tetragonal Zr4VIrGa2 (I4/mmm); DFT (PBEsol) (remark: doubtful: the cell and its end members may not have kept one structure); enthalpy of mixing ΔH_mix from the I4/mmm end members Zr5IrGa2 and V5IrGa2: -46.49 meV atom⁻¹